crystal  symmetry  system  method  electronic band gap from the Hammer–Hansen–Nørskov (RPBE) functional [eV]  measured
Ti3S  #63  compare: mixture  RPBE  0.00  Ti3S (phase not stated): band gap = 0 eV (metallic, no gap)
MoRhP  #62  compare: mixture  RPBE  0.00  -